{"formula": "Ta4W", "sg": "R-3m", "case": "on the lattice of V4W", "xc": "hybrid DFT (HSE06)", "lowest zone-center optical phonon frequency (negative if imaginary) [cm-1]": 170.5}
{"formula": "ZrVSi", "sg": "P4/nmm", "xc": "DFT (PBEsol)", "lowest zone-center optical phonon frequency (negative if imaginary) [cm-1]": 148.5}
{"formula": "monoclinic Ti2In2O7", "sg": "#12", "case": "-3% biaxial strain in the (001) plane, other dimensions held", "xc": "DFT (PBEsol)", "lowest zone-center optical phonon frequency (negative if imaginary) [cm-1]": 70.52}
{"formula": "L12 TiPd3", "sg": "Pm-3m", "case": "+1.5% biaxial strain in the (111) plane, other dimensions held", "xc": "HISS", "lowest zone-center optical phonon frequency (negative if imaginary) [cm-1]": 99.10}
{"formula": "AlSe", "sg": "R-3m", "xc": "DFT (LDA)", "lowest zone-center optical phonon frequency (negative if imaginary) [cm-1]": 63.00}
{"formula": "tetragonal ZnPtTi", "sg": "#99", "xc": "PET-OMat-S (machine-learned potential)", "lowest zone-center optical phonon frequency (negative if imaginary) [cm-1]": 60.66}
{"formula": "kesterite SnZnAg2Te4", "case": "+1.5% biaxial strain in the (001) plane", "xc": "DFT (r2SCAN)", "lowest zone-center optical phonon frequency (negative if imaginary) [cm-1]": 29.16}
{"formula": "trigonal CaSr2O3", "sg": "#164", "case": "+1% biaxial strain in the (0001) plane, other dimensions held", "xc": "DFT (PBEsol)", "lowest zone-center optical phonon frequency (negative if imaginary) [cm-1]": 95.91}
{"formula": "cubic YBa2SbO6", "sg": "#225", "case": "on the lattice of Ba2ScSbO6", "xc": "DFT (LDA)", "lowest zone-center optical phonon frequency (negative if imaginary) [cm-1]": -57.58}
{"formula": "LiLa2AuO2Te2", "sg": "P-4m2", "case": "+1.5% biaxial strain in the (001) plane, other dimensions held", "xc": "r²SCAN+D3(BJ)", "lowest zone-center optical phonon frequency (negative if imaginary) [cm-1]": 29.74, "average high-frequency dielectric constant": 7.648, "direction-averaged n(0)": 2.765}
{"formula": "trigonal ordered Mg0.5Hg0.5S0.25Se0.75", "sg": "#156", "xc": "DFT (PBEsol)", "lowest zone-center optical phonon frequency (negative if imaginary) [cm-1]": 19.73}
{"formula": "cubic Co7Mn", "sg": "#225", "xc": "HSE03", "lowest zone-center optical phonon frequency (negative if imaginary) [cm-1]": 145.9}
{"formula": "orthorhombic AlWO4", "sg": "#65", "case": "-4.5% uniaxial strain along [001]", "xc": "HISS", "lowest zone-center optical phonon frequency (negative if imaginary) [cm-1]": 162.2}
{"formula": "hexagonal TeAsBr", "sg": "#186", "xc": "HSE06+D3", "lowest zone-center optical phonon frequency (negative if imaginary) [cm-1]": 19.63}
{"formula": "trigonal Ga2NiRh3", "sg": "#164", "case": "+1.5% shear strain between [0001] and [11-20]", "xc": "PET-OMat-S (machine-learned potential)", "lowest zone-center optical phonon frequency (negative if imaginary) [cm-1]": 111.4}
{"formula": "monoclinic Nb2WC3", "sg": "#8", "xc": "DFT (PBEsol)", "lowest zone-center optical phonon frequency (negative if imaginary) [cm-1]": 161.5, "electron-phonon interaction constant lambda": 0.794, "mean free path le of conduction electrons at 300 K [nm]": 2.718}
{"formula": "rhombohedral Cu4BeS4Te", "sg": "#160", "xc": "DFT (PBEsol)", "lowest zone-center optical phonon frequency (negative if imaginary) [cm-1]": 40.06}
{"formula": "LuIrCoIn", "sg": "F-43m", "xc": "DFT (r2SCAN)", "lowest zone-center optical phonon frequency (negative if imaginary) [cm-1]": 148.8}
{"formula": "Ba6Sr2MgCa3", "sg": "Imm2", "case": "+1.5% uniaxial strain along [100]", "xc": "DFT (r2SCAN)", "lowest zone-center optical phonon frequency (negative if imaginary) [cm-1]": 20.81}
{"formula": "triclinic Sr3Ra3Se2O4", "sg": "#2", "case": "on the lattice of Ra3Sr3S2O4", "xc": "DFT (r2SCAN)", "lowest zone-center optical phonon frequency (negative if imaginary) [cm-1]": -37.40, "average high-frequency dielectric constant": 4.336, "direction-averaged n(0)": 2.082}
{"formula": "hexagonal HfLuN", "sg": "#187", "case": "on the lattice of ScHfN", "xc": "SevenNet-l3i5 (machine-learned potential)", "lowest zone-center optical phonon frequency (negative if imaginary) [cm-1]": 38.76}
{"formula": "orthorhombic ordered Ba0.25Ca0.75O", "sg": "#65", "xc": "DFT (r2SCAN)", "lowest zone-center optical phonon frequency (negative if imaginary) [cm-1]": 97.04, "average high-frequency dielectric constant": 3.692, "direction-averaged n(0)": 1.921}
{"formula": "BaZnBiF", "sg": "P4/nmm", "xc": "PET-MAD-S 1.6 (machine-learned potential)", "lowest zone-center optical phonon frequency (negative if imaginary) [cm-1]": 38.97}
{"formula": "3R-MoS2", "sg": "#160", "case": "+2% uniaxial strain along [1-100], other dimensions held", "xc": "HSE06+D3", "lowest zone-center optical phonon frequency (negative if imaginary) [cm-1]": 296.3}
{"formula": "Cu2CdPbS2Te2", "sg": "Fmm2", "case": "at 2 GPa", "xc": "DFT (LDA)", "lowest zone-center optical phonon frequency (negative if imaginary) [cm-1]": 41.63}
{"formula": "cubic InRu2Ti", "sg": "#225", "xc": "PET-OMat-S (machine-learned potential)", "lowest zone-center optical phonon frequency (negative if imaginary) [cm-1]": 162.4}
{"formula": "RaSr2Se3", "sg": "P-3m1", "case": "-1% biaxial strain in the (11-20) plane", "xc": "DFT (r2SCAN)", "lowest zone-center optical phonon frequency (negative if imaginary) [cm-1]": 59.16, "average high-frequency dielectric constant": 4.739, "direction-averaged n(0)": 2.177}
{"formula": "tetragonal ordered Cd0.8Zn0.2Se0.2Te0.8", "sg": "#119", "xc": "PET-MAD-S 1.6 (machine-learned potential)", "lowest zone-center optical phonon frequency (negative if imaginary) [cm-1]": 29.86}
{"formula": "trigonal CdYCsBr6", "sg": "#149", "xc": "PBE0-1/3", "lowest zone-center optical phonon frequency (negative if imaginary) [cm-1]": 30.72}
{"formula": "trigonal ordered HfS0.5SeTe0.5", "sg": "#156", "xc": "r²SCAN+rVV10", "lowest zone-center optical phonon frequency (negative if imaginary) [cm-1]": 17.76}
{"formula": "hexagonal Al3Cu2Y", "sg": "#191", "xc": "DFT (r2SCAN)", "lowest zone-center optical phonon frequency (negative if imaginary) [cm-1]": 129.5}
{"formula": "hexagonal WCoN2", "sg": "#186", "xc": "hybrid DFT (HSE06)", "remark": "not the ground state", "lowest zone-center optical phonon frequency (negative if imaginary) [cm-1]": 33.26}